Within DFT (r2SCAN), the R3m phase of InGaZnO$_4$ with niobium impurities occupying 6.25% of the indium lattice sites (7.7×10²⁰ per cm³) (layered crystal, Ga and Zn never sharing a layer, neutral dopant supercell, cell not relaxed after doping (undoped r2SCAN lattice), 3m site, no spin-orbit) (remark: not checked against measurements; another form is close in energy, and other methods may prefer it; its carriers are neither clearly free nor bound) is found to have a mean energy of the second-lowest majority-spin Nb d level in the conduction band (above the valence band edge) of 3.22 eV, a bottom of the second-lowest majority-spin Nb d level in the conduction band (above the valence band edge) of 3.20 eV, a top of the second-lowest majority-spin Nb d level in the conduction band (above the valence band edge) of 3.34 eV, a filling of the second-lowest majority-spin Nb d level in the conduction band of 0.0 % and a share on Nb of the second-lowest majority-spin Nb d level in the conduction band of 71 %.